Computed values

Compound  Symmetry  Functional  Remark  Mixing enthalpy with respect to R-3c Sc2O3 and R-3c Ga2O3 [meV/atom]
ScGaO3  R3c, no. 161  PBE+rVV10L  doubtful: it includes the strain energy of another functional's geometry  27.86